[PET-MAD-S 1.6 (machine-learned potential)] sigma-Ta2Al, +1% axial strain along [100] at fixed cross-section: E_strain = 1.537 meV/atom, uniaxial stress (+ tensile, − compressive) = 2.913 GPa
[PET-OMAD-S (machine-learned potential)] Ni6BBi2 (space group Fm-3m), -0.5% uniaxial strain along [110]: E_strain = -0.161 meV/atom, uniaxial stress (+ tensile, − compressive) = -0.002 GPa
[MACE-MPA-0 (machine-learned potential)] rock-salt NbC (space group Fm-3m), +1.6% biaxial strain in the (110) plane, other dimensions held: E_strain = 13.46 meV/atom, average of the two in-plane principal stresses (tension taken as positive) = 11.30 GPa
[MACE-MPA-0 (machine-learned potential)] K4Ta3NbO12 (space group Im-3m), +1% biaxial strain in the (111) plane: E_strain = 2.588 meV/atom, average of the two in-plane principal stresses (tension taken as positive) = 3.129 GPa
[rigid-ion Morse (force field)] scheelite-type ZrSiO4, +1.5% (110) biaxial strain, out-of-plane dimension fixed: E_strain = 8.158 meV/atom, average of the two in-plane principal stresses (tension taken as positive) = 8.367 GPa
[r2SCAN+SOC] tetragonal La2InO2 (space group I4/mmm, No. 139), +1.6% (001) biaxial strain, out-of-plane dimension fixed: E_strain = 5.442 meV/atom, average of the two in-plane principal stresses (tension taken as positive) = 2.067 GPa
[PET-OMAD-S (machine-learned potential)] In3As2Sb (space group Immm), +3% biaxial strain in the (001) plane: E_strain = 9.988 meV/atom, average of the two in-plane principal stresses (tension taken as positive) = 2.148 GPa
[r2SCAN] scheelite-type YVO4, -4.5% axial strain along [001] at fixed cross-section: E_strain = 19.38 meV/atom, uniaxial stress (+ tensile, − compressive) = -11.76 GPa